Simulation summary

Within HISS, half-Heusler MgAuSn (F-43m, No. 216) is found to have a frequency of the lowest Γ-point optical mode (negative values denote imaginary frequencies) of 131.7 cm⁻¹.
HfPt2S4Se2 (P-3m1) was studied in rev-vdW-DF2, where its frequency of the lowest Γ-point optical mode (negative values denote imaginary frequencies) equals 17.46 cm⁻¹.
Mn2FeZn (F-43m, No. 216) was studied in PBEsol (remark: doubtful), where its frequency of the lowest Γ-point optical mode (negative values denote imaginary frequencies) equals 128.6 cm⁻¹.
Within BEEF-vdW, Mo2IrNi (Pmmm, No. 47) is found to have a frequency of the lowest Γ-point optical mode (negative values denote imaginary frequencies) of 123.6 cm⁻¹.
Within PET-OMat-S (machine-learned potential), Ta2Ti2VN5 (P-6m2) is found to have a frequency of the lowest Γ-point optical mode (negative values denote imaginary frequencies) of 77.57 cm⁻¹.
CoPdGe4 (R-3m, No. 166) (-1% biaxial strain in the (0001) plane) was studied in r²SCAN, where its frequency of the lowest Γ-point optical mode (negative values denote imaginary frequencies) equals 58.76 cm⁻¹.
Within PET-MAD-S 1.6 (machine-learned potential), Rb2YScS4 (P-3m1, No. 164) is found to have a frequency of the lowest Γ-point optical mode (negative values denote imaginary frequencies) of 49.69 cm⁻¹.
SnC2O4 (C2/c, No. 15) was studied in rVV10, where its frequency of the lowest Γ-point optical mode (negative values denote imaginary frequencies) equals 69.92 cm⁻¹.
HfZr2Al (P4/mmm, No. 123) was studied in PBEsol, where its frequency of the lowest Γ-point optical mode (negative values denote imaginary frequencies) equals 144.8 cm⁻¹, its ρph(300 K) in the ab plane equals 29.96 μΩ cm, its c-axis ρe-ph at 300 K equals 35.80 μΩ cm, its electron-phonon mass enhancement parameter λ equals 0.394 and its electron mean free path at 300 K equals 4.853 nm.
Within SevenNet-l3i5+D3(BJ) (machine-learned potential), ZnSiN2 (R3m, No. 160) is found to have a frequency of the lowest Γ-point optical mode (negative values denote imaginary frequencies) of 166.1 cm⁻¹.
Sr6AsN (C2/m, No. 12) was studied in r²SCAN, where its frequency of the lowest Γ-point optical mode (negative values denote imaginary frequencies) equals 53.15 cm⁻¹.
Within r²SCAN, LaIrH6 (R-3m, No. 166) (+1.2% biaxial strain in the (11-20) plane) is found to have a frequency of the lowest Γ-point optical mode (negative values denote imaginary frequencies) of 64.30 cm⁻¹, a ⟨ε∞⟩ of 6.083 and a long-wavelength index of refraction (isotropic average) of 2.466.